Formula; Space group; Case; Method; Remark; Result
Ru9 Ta2 W1; P4/mmm; neutral Ru vacancy (V_Ru) (site 1 of 4), supercell size: 48 atoms, reference: pure elements; DFT-r2SCAN; -; formation energy E_f 2.5 eV
F6 Pd1 Ru1; R-3; Os substituting for Ru (Os_Ru), 1/4 substitution; DFT-HSE06; doubtful: the cells may be in different spin or electronic states, so their differences needn't come from the stated change; total magnetization of the cell 10 Bohr magnetons
Ba1 Ca1 Co1 O6 W1; F-43m; -; DFT-PBEsol; -; cell volume per atom 12 Å³ per atom
Ta3Mo; Fm-3m; (110) surface, 6.9 Å film; DFT-PBEsol; -; density of electronic states g(E) within roughly 0.2 eV on either side of the Fermi level 1.078 states/eV per atom